Simulation summary

Se₃Br, atomically thin sheet by PBE → nearest-neighbor distance averaged over all atoms 2.335 Å, z_max − z_min of the atomic positions 7.828 Å, a-axis lattice constant 8.557 Å, b lattice parameter 13.86 Å, average distance from the Se site to its first coordination shell 2.334 Å
ZrTiSi4 (P2/c) by PBEsol → formation energy from the elements -0.64 eV per atom